DFT results

ωB97M-V//r2SCAN+rVV10 gives the reaction HfCl4* → Hf vacancy + HfCl4(g) at a top Hf atom (originally bonded to already come out onto the surface, 6.3 Å from its site, and has 6 F) on fluorinated monoclinic HfO2(-111) surface at a F coverage of 18.3 nm⁻² (reconstructed surface, 1.31 nm² cell) (remark: not checked against measurements; a state may be metastable; includes a rearrangement of the surface; the surface has many rebuilt forms, and lower ones may exist; the surface is metastable, as it has a lower form) an etch product desorption energy of 2.51 eV. HSE06 gives an O vacancy–N complex near the amorphous Al2O3/bixbyite In2O3(001) interface (at a depth of 7.3 Å from interface 1 in bixbyite In2O3) (remark: one site in one model) a net magnetic moment (spin only) in charge state +2 of 1 μ_B, a d_min of the N atom (bond to O, q = +2) of 1.377 Å, a q_IAO(N), charge state +2 of -0.36 e and a Hirshfeld spin population of the most spin-polarized atom, N, charge state +2 of 0.55 μ_B. r²SCAN gives a nearest-neighbor v_O–v_O pair in periclase (magnesia) (charge-state-specific ground-state geometry) (remark: the pair may not be bound; a doubtful electronic state; not checked against measurements) a defect relaxation volume in charge state +2 at EF = E_VBM of 7.1 Å3, a relaxation volume at charge +2, Fermi level at the bottom of the conduction band of 26.7 Å3, a (dE_f/dε_∥)_min over orientations, (001) biaxial strain, tension positive, q = +2, EF = E_VBM of -103 meV/%, a largest (most positive) strain derivative of the formation energy among defect orientations, (001) biaxial tension, charge state +2, Fermi level at the valence band maximum of -102 meV/%, a minimum ∂E_form/∂ε over orientations, uniaxial tension along [110] with lateral relaxation, charge state +2, Fermi level at Ev of -54 meV/% and a maximum strain derivative of the defect formation energy over orientations, uniaxial tension along [110], charge state +2, Fermi level at the VBM of -43 meV/%. detailed balance with unit sticking on r2SCAN+rVV10//rev-vdW-DF2 gives atomic F adsorbed on N-terminated ε-TaN(10-11) (remark: the same calculation in rev-vdW-DF2 missed its lab check on binding energies) a common logarithm of the desorption rate coefficient k_des in s⁻¹ at 200 °C of -51.3, a common logarithm of the desorption rate coefficient k_des in s⁻¹ at 300 °C of -39.8 and a common logarithm of the desorption rate coefficient k_des in s⁻¹ at 400 °C of -31.8. r2SCAN+rVV10 gives the reaction InCH3(g) + H* → InH(CH3)* (insertion in a surface bond) at a surface P atom on GaP(001)-2×2:H (1.18 nm² periodic cell with one H atom on every dimer) a d_In-P (new bond, final state) of 2.64 Å and a d_In-H (new bond, final state) of 1.73 Å. r2SCAN+rVV10 gives a Sb cluster of 4 atoms on the Si(111) surface, each top Si site bearing a single CH3 (lowest-energy isomer identified, without surface reaction) (remark: this method missed its lab check) a cluster binding energy per atom vs. separated adatoms on the surface (positive = bound) of 2.22 eV, a per-atom atomization energy of the supported cluster, to free atoms and the bare surface of 2.37 eV and an energy required to break up into separate 2- and 2-atom clusters on the surface of 3.32 eV. r²SCAN gives Al-terminated L12 Al3Li(100) with a flat, clean surface (primitive surface cell) a top interlayer relaxation Δd12 (negative = contraction) of 0.3 %. transition-state theory on r2SCAN+rVV10 predicts that the reaction Mo(CO)6 → Mo(CO)6* (between the inhibitors) at a full inhibitor layer of ethanol (bound by EtOH → C2H5O* + ½ H2; 6.7 per nm²) on W (110), bare (1.48 nm² surface unit cell, gas-phase pressure of 10 Pa) (remark: not checked against measurements; from a constrained structure, not a true saddle; the inhibitors move aside, over an unknown barrier; the top may be a constrained point on the way into the layer; with estimated vibrations) has a log10 of the net rate per site in s⁻¹ at 150 °C, for this reaction in the absence of competing ones of -27.4, a log10 of the net rate per site in s⁻¹ at 250 °C, for this reaction in the absence of competing ones of -22.6 and a log10 of the net rate per site in s⁻¹ at 350 °C, for this reaction in the absence of competing ones of -19.3. binary-encounter-Bethe (BEB) theory on Hartree-Fock orbitals with an ωB97M-V threshold predicts that gaseous Zr(OMe)4(OH2) (name: aquatetramethoxozirconium) (remark: not checked against measurements; Hartree-Fock's electronic state may differ from DFT's) has a Maxwellian electron-impact ionization rate coefficient at Te = 2 eV of 4e-16 m³/s, a Maxwellian electron-impact ionization rate coefficient at Te = 3 eV of 3.4e-15 m³/s, a Maxwellian electron-impact ionization rate coefficient at Te = 5 eV of 2.4e-14 m³/s and a Maxwellian electron-impact ionization rate coefficient at Te = 10 eV of 1.4e-13 m³/s. rev-vdW-DF2 gives Ga in place of one Mo atom in the top plane of the Mo(100) surface (remark: this method missed its lab check on pure metals) a substitution energy of Ga for Mo (Ga referenced to gas-phase GaH3 minus 3/2 H2, Mo to solid Mo) of -3.19 eV. transition-state theory on HSE06-D3(BJ)//r2SCAN+rVV10 predicts that the reaction O-H* + HfCp2Me2 → O-Hf(C5H5)2Me* + CH4 (HfCp2Me2 = bis(cyclopentadienyl)dimethylhafnium) on amorphous Ta2O5 surface bearing 4.7 OH groups per nm² (1.27 nm² surface unit cell, gas-phase pressure of 10 Pa) (remark: r2SCAN+rVV10 missed its lab check on sticking probabilities; one patch of a glass that a learned potential made; the saddle covers only part of the step; the slab has a lower form) has a kB T² d ln k/dT for the reaction from the adsorbed state at 250 °C of 0.35 eV, a log10 of the first-order rate constant for reaction of the adsorbed species, in s⁻¹, at 250 °C of 9.1, a log kb (base 10, backward reaction, s⁻¹) at 250 °C of -9.8 and a decadic logarithm of the reaction probability per incident molecule at 250 °C of 0.0. HSE06 on r2SCAN geometries gives an In atom (neighbours O at 2.06, 2.08, 2.10, 2.19 and 2.27 Å; nearest metal Zn at 3.07 Å; 4.53 Å from the defect) at interstitial H (charge 0; as H on metal; nearest metals Zn at 1.7 Å, Zn at 2.1 Å, Zn at 2.8 Å, Zn at 3.0 Å and Zn at 3.1 Å) in amorphous In-Zn oxide (In:Zn = 1:3) (remark: a learned potential made the glass; the structure isn't a minimum in HSE06; this method's Ga and In couplings were 30 to 70% too small in two measured radicals; the isotropic part lacks core polarization; this form is never the stable one in HSE06) an A_iso(¹¹⁵In) of -22.2 MHz, a ¹¹⁵In hyperfine interaction along the principal axis of weakest coupling of -20.6 MHz, a ¹¹⁵In hyperfine interaction along the principal axis of second-strongest coupling of -22.9 MHz and a largest-magnitude eigenvalue of the In-115 hyperfine matrix of -23.0 MHz. RPBE-D3//r2SCAN+rVV10 predicts that AsH3 adsorbed on bare β-Ga2O3(010) (coverage 0.73 per nm², reacted: split into AsH2 (on Ga) and H (on O), 1 As-H bond opened) (remark: not checked against measurements; the surface is metastable, as it has a lower form; other products may be lower) has a reactive adsorption energy from the gas (negative if exothermic) of -1.94 eV. PBEsol ΔSCF on r2SCAN+rVV10 geometries gives a surface Cu atom (bonded to 9 Cu, and to Mo of the adsorbate; 0.1 Å above the adsorbate-free surface's top heavy atom) beside the adsorbed product of the step MoO2Cl* → MoO2* + Cl* (earlier: MoO2Cl2 dissociates at its bond to Cl) on bare (111)-oriented copper surface (at a coverage of 1.14/nm²) (remark: its lab check passed, but had no case like this; the product may have lower forms) a binding energy of the Cu 2p3/2 photoemission line (zero at the Fermi level, calibrated using one measured line) of 932.50 eV and a ΔBE(Cu 2p3/2) vs. the substrate peak of -0.31 eV. ωB97M-V/SMD//B3LYP-D4 gives the third intermediate in the aqueous cleavage of the Si-N bond of Si(NH2)3-N(SiH3)2 (a cluster model of silicon nitride) by NH2OH (by its O) (3 further explicit waters, etchant at 1 mol/L, associative path; at this point: adduct) a Wiberg bond order between the central Si and the leaving N of 0.59, an intrinsic atomic orbital (IAO) charge on the Si center of 1.70 e and a q_IAO(leaving N) of -1.32 e. binary-encounter-Bethe (BEB) theory on Hartree-Fock orbitals with an ωB97M-V threshold gives gaseous MoMeCl (name: chloro(methyl)molybdenum) (remark: not checked against measurements; Hartree-Fock's electronic state may differ from DFT's) a Maxwellian electron-impact ionization rate coefficient at Te = 2 eV of 4.5e-16 m³/s, a Maxwellian electron-impact ionization rate coefficient at Te = 3 eV of 3.2e-15 m³/s, a Maxwellian electron-impact ionization rate coefficient at Te = 5 eV of 1.9e-14 m³/s and a Maxwellian electron-impact ionization rate coefficient at Te = 10 eV of 9e-14 m³/s. RPBE-D3//r2SCAN+rVV10 predicts that XeF2 on an a-Al2O3 slab with a surface density of 7.2 F per nm² (coverage 0.90 per nm², reacted: split into Xe (unbound) and 2 × F (on Al), 2 Xe-F bonds opened) (remark: not checked against measurements; one small patch, and a learned potential made the glass; the surface is metastable, as it has a lower form; other products may be lower) has a reactive adsorption energy from the gas (negative if exothermic) of -2.70 eV. ωB97M-V//ωB97X-D3(BJ) predicts that the I⁻ + GaClI⁺ ion-pair channel of gas-phase GaClI2 under electron impact (remark: not checked against measurements) has a thermodynamic threshold (T = 0 K) of 7.54 eV. binary-encounter-Bethe (BEB) theory on Hartree-Fock orbitals with an ωB97M-V threshold predicts that gaseous Ru(NH3) (name: ammineruthenium) (remark: not checked against measurements; Hartree-Fock's electronic state may differ from DFT's; a ground state's spin is unsure) has a σ_max (total electron-impact ionization) of 10.1 Å² and an incident electron energy at maximum ionization cross section of 62 eV. binary-encounter-Bethe (BEB) theory on Hartree-Fock orbitals with an ωB97M-V threshold gives gaseous Rh(CO)(NH3) (name: ammine(carbonyl)rhodium) (remark: not checked against measurements; Hartree-Fock's electronic state may differ from DFT's) a total electron ionization cross section at 8 eV of 0.149 Å², a total electron ionization cross section at 10 eV of 0.660 Å², a total electron ionization cross section at 12 eV of 1.47 Å², a total electron ionization cross section at 15 eV of 2.73 Å², a total electron ionization cross section at 20 eV of 4.82 Å² and a total electron ionization cross section at 30 eV of 8.18 Å². r²SCAN gives ZrO2 (polar orthorhombic, No. 29) doped with V on 12.5% of cation sites and N on 6.25% of anion sites (relaxed lattice parameters and positions (zero stress), one Zr28V4O60N4 SQS, no configurational averaging) (remark: the polar phase is strongly distorted; a more distorted form of the stress-free polar phase is lower) a mean static dielectric constant at fixed strain of 29.8, a long-axis (a) static dielectric constant, strain-clamped of 21.9, a static dielectric tensor component ε22 at constant strain of 33.0 and a static relative permittivity εr along the polar c-axis at constant strain of 34.4. HSE06 on r2SCAN geometries predicts that a Ga atom (bonded to 5 O; 3.40 Å from the defect) at an O vacancy (charge +2; the missing O was bonded to 1 In and 2 Ga; nearest metals In at 1.8 Å, Ga at 2.1 Å, Ga at 2.9 Å, Zn at 3.2 Å and Ga at 3.3 Å) in amorphous In-Ga-Zn-O (In:Ga:Zn = 1:2:1) (remark: such values missed their lab check; a learned potential made the glass) has a ⁷¹Ga quadrupolar coupling constant C_Q of 10.5 MHz. r2SCAN+rVV10 predicts that a Hf atom (in C3H11HfO6Ti; bonded to 4 O, and to 2 O of the surface) of the adsorbed product of the step Hf-O-H* + Ti(OMe)4 → Hf-O-Ti(OMe)3* + MeOH (earlier: HfCl4 binds at O-H and loses Cl as HCl, then H2O replaces the grafted group's Cl with OH, releasing HCl (three times)) on α-cristobalite SiO2(101) slab with single (Q3) silanols at a coverage of 4.9 nm⁻² (at a coverage of 0.61/nm²) (remark: the product may have lower forms) has a min. Hf-O bond distance of 1.93 Å, a maximum bond distance r_max(Hf–O) of 2.26 Å, a shortest Hf(adsorbate)–O(surface) bond length of 1.97 Å, a max. Hf-O bond length (adsorbate-substrate) of 2.42 Å and a height relative to the topmost heavy atom of the surface before adsorption of 1.3 Å. optB88-vdW//r2SCAN+rVV10 gives the reaction [C6H4N3]* + MoO2Cl2 → Cl* + [C6H4N3]MoO2Cl* at a full inhibitor layer of benzotriazole (bound by benzotriazole → C6H4N3* + ½ H2; 5.0 per nm²), less one molecule per cell, on clean (100) surface of TiN (surface cell area 1.78 nm²) (remark: not checked against measurements; an unconfirmed saddle) an energy of the transition state with respect to the separated reactants of 1.15 eV.